Computed values

When tetragonal CoMgB(101) surface (No. 129) (11.9 Å film) is calculated with MS0, the DOS within ~0.2 eV of E_F is 0.364 states/eV per atom.
When the (100) surface of CaPdAgSi2 (I-4m2) (4.2 Å film) is calculated with PET-OMAD-S (machine-learned potential), the surface energy is 1.12 J/m2.
When the (010) surface of MgCd3S2Te2 (Cm) (4.3 Å film) is calculated with HSE06, the calculated band gap is 3.20 eV.
When neutral antisite As on the Nb sublattice (site 3 of 3) in monoclinic Nb4Ta2As3P3 (No. 5) (36-atom cell, from the pure elements) is calculated with r2SCAN+rVV10 (remark: doubtful: it includes the strain energy of another functional's geometry), the ΔE_f is 4.85 eV.
We ran PET-OMat-S (machine-learned potential) on orthorhombic Pd5V(010) surface (No. 65) (5.7 Å film) and found that its surface energy is 1.40 J/m2.
We ran r²SCAN on the (10-10) surface of Eu2PBr (R-3m) (6.1 Å film) and found that its spin polarization near the Fermi level is 100 % and its highest spin moment of any atom is 6.579 μB.
We ran PBEsol on a substitutional Sc impurity at the Ag site in chalcopyrite GaAgS2 (No. 122) (1 in 16) and found that its energy of substitution is -0.77 eV.
We ran PBEsol on BaAu3Ga2 (P6/mmm) and found that its DOS within ~0.4 eV of E_F is 0.432 states/eV per atom.
When orthorhombic Cu6Pd5Pt (No. 65) is calculated with HSEsol, the DOS within ~0.4 eV of E_F is 0.543 states/eV per atom.
When a neutral Ge-on-Si antisite (site 1 of 5) in Sn2Si5Ge7 (P1) (28-atom cell, from the pure elements) is calculated with r2SCAN+rVV10, the ΔE_f is -0.03 eV.
We ran r²SCAN on a neutral He interstitial in cubic InYb (No. 221) (32-atom cell, from the pure elements) and found that its ΔE_f is 1.69 eV.
We ran HSE06 on orthorhombic SnPbCd2Rb4 (No. 38) and found that its harmonic mean of the directional hole effective masses is 0.875 m₀.
When a substitutional Lu impurity at the Sc site in monoclinic Cu2ScO4 (No. 15) (1 in 4) is calculated with vdW-DF2, the net spin magnetisation per cell is 3.528 μB.
When a substitutional Ca impurity at the Ga site (site 2 of 2) in monoclinic Ga4SrO7 (No. 15) (1 in 8) is calculated with PBEsol, the net spin magnetisation per cell is 1 μB and the highest spin moment of any atom is 0.299 μB.
Experiment gives bulk TaCaNO2 (perovskite, Pnma) a band gap of 2.4 eV. We ran SOGGA on tetragonal TaCaNO2(100) surface (No. 140) (10.9 Å film) and found that its calculated band gap is 1.59 eV.
When a substitutional Cd impurity at the Ga site in rhombohedral Ga3Zn3Hf (No. 166) (1 in 12) is calculated with r2SCAN+SOC, the DOS within ~0.4 eV of E_F is 0.307 states/eV per atom.
We ran PBEsol on tetragonal W2Nb5(100) surface (No. 139) (4.8 Å film) and found that its DOS within ~0.2 eV of E_F is 0.880 states/eV per atom.
When Ir substituting for Zn in kesterite Cu2ZnGeS4 (I-4) (1 in 4) is calculated with r²SCAN, the energy of substitution is 3.01 eV.
When a substitutional Cd impurity at the Si site in SrSi2-type BaSi2 (6.25% Cd) is calculated with r2SCAN+rVV10+SOC, the calculated gap between the highest occupied and lowest unoccupied levels is 0.027 eV.
We ran MACE-MPA-0 (machine-learned potential) on hexagonal ScLaO3 (No. 187) and found that its formation energy from the elements is -3.41 eV atom⁻¹.
We ran PBEsol on the (100) surface of B11 TiAu (P4/nmm) (8.3 Å film) and found that its surface energy is 2.11 J/m2.
When orthorhombic Ni6Rh5Co3Pt2 (No. 42) is calculated with SevenNet-0 (machine-learned potential), the aggregate shear-wave velocity V_S is 2.384 km s⁻¹ and the Θ_D (elastic) is 342.8 K.
We ran HSE06 on tetragonal HgCdS2(110) surface (No. 122) (8.3 Å film) and found that its average distance from each atom to its closest neighbor is 2.482 Å, its separation of the film's two opposite outermost atomic planes is 6.656 Å and its shortest nearest-neighbor distance is 2.458 Å.
When Sc substituting for Co in B2 CoFe (Pm-3m) (6.25% Sc) is calculated with r²SCAN, the DOS within ~0.4 eV of E_F is 0.387 states/eV per atom, the spin polarization near the Fermi level is -27.01 %, the net spin magnetisation per cell is 72.68 μB and the highest spin moment of any atom is 3.076 μB.
We ran r²SCAN on orthorhombic RbH2SeI (No. 51) (remark: doubtful) and found that its unit-cell parameter c is 6.251 Å.
We ran HSEsol on Zr2CuSi4 (Cmcm) and found that its DOS within ~0.4 eV of E_F is 0.217 states/eV per atom.
We ran r²SCAN on hexagonal NaBC (No. 187) and found that its atomic volume is 9.5 Å³/atom.
We ran HSE06 on a neutral vacant Pt site in tetragonal ZnPtSr (No. 129) (24-atom cell) and found that its DOS within ~0.4 eV of E_F is 0.375 states/eV per atom.
When a neutral Sn vacancy in La3RhIn3Sn2 (P31m) (27-atom cell) is calculated with GAM, the DOS within ~0.4 eV of E_F is 0.716 states/eV per atom.
When a substitutional Ga impurity at the Ge site in tetragonal HgBeGeSe4 (No. 82) (1 in 5) is calculated with HSE06, the calculated largest eigenvalue gap in the neighborhood of the Fermi level is 1.694 eV and the calculated gap between the highest occupied and lowest unoccupied levels is 0.000 eV.
When a substitutional Bi impurity at the Ta site in cubic SnTa3 (No. 223) (1 in 24) is calculated with PET-OMat-S (machine-learned potential), the energy of substitution is 1.89 eV.
When tetragonal AgY3Mg2 (No. 123) is calculated with r2SCAN+D3(BJ), the DOS within ~0.4 eV of E_F is 0.865 states/eV per atom.